Computed values

Compound; System; Method; Remark; Onset of the O K-edge absorption (where the cross-section reaches 0.25 Mb) [eV]; Centroid of the O K-edge absorption (over 528 to 548 eV) [eV]; Peak energy of the O K-edge absorption (1st of 4 peaks) [eV]; Peak energy of the O K-edge absorption (2nd of 4 peaks) [eV]; Peak energy of the O K-edge absorption (3rd of 4 peaks) [eV]; Peak energy of the O K-edge absorption (4th of 4 peaks) [eV]
a-InGaZnO4 (cooling rate 270 K/ps); O atom (neighbours Ga at 1.84 Å (which has 4 O), Zn at 1.98 Å (4 O), Zn at 2.15 Å (4 O), In at 2.20 Å (5 O)), defect-free, quenched sample 2, 1 eV broadening, energy scale calibrated to ZnO's measured peak; r²SCAN with half a core hole; "such values missed their lab check; a learned potential made the glass"; 532.14; 539.09; 534.4; 538.3; 543.6; 547.3